Simulation summary

ZnRh4Sc3 [#166], (11-20) surface, ZnRh4Sc3 termination above ZnRh4Sc3 / r2SCAN / surface energy γ 1.84 J m⁻²
aragonite-type NdBO3, (0 0 1) surface, O termination above Nd / r2SCAN / surface energy γ 1.18 J m⁻²
B-Nb2O5, (0 0 1) surface, O termination above O / r2SCAN / surface energy γ 0.88 J m⁻²
GaTi5Sb2 [#140], (1 0 0) surface, Ti termination above Sb / r2SCAN / surface energy γ 1.57 J m⁻²
Al2Zn2La [#139], (1 0 1) surface, Zn termination above Al / r2SCAN / surface energy γ 1.42 J m⁻²
Al4ZnO7 [#15], (1 1 0) surface, O termination above Al / r2SCAN / surface energy γ 1.61 J m⁻²
Nb2P5 [Pnma], (100) surface, ending in P over P / r2SCAN / surface energy γ 1.30 J m⁻²
Al13Fe3 [#161], (11-20) surface, a half-occupied layer of Al termination above 2 Al / r2SCAN / surface energy γ 1.51 J m⁻²
SnRuS [P21/c], (010) surface, ending in SnS over Ru / r2SCAN / surface energy γ 0.80 J m⁻²
Sc2(SO4)3 [R-3c], (10-14) surface, ending in ScO2 over O / r2SCAN / surface energy γ 0.73 J m⁻²
DyCu4Ag [F-43m], (100) surface, ending in half a plane of Ag over 2 Cu / r2SCAN / surface energy γ 1.52 J m⁻²
LaNi2Al3 [Cmcm], (110) surface, ending in Al over La / r2SCAN / surface energy γ 1.61 J m⁻²